According to DFT-HSE06, InPd2 (P-1, No. 2) has a calculated band gap of 0.0 eV.
At the DFT-PBEsol level, ZrBiCuS4 (Imma, No. 74) (under an applied pressure of 2 GPa) shows a volume of 21 Å3/atom.
At the r2SCANh+SOC level, ordered Hf0.5Zr0.5GeO4 (Cm, No. 8) (under an applied pressure of 5 GPa) shows a calculated lowest direct bandgap of 5.646 eV.
At the DFT-PBEsol level, ordered YPd2Sn0.5Si1.5 (Amm2, No. 38) shows an enthalpy of formation of -0.9 eV per atom.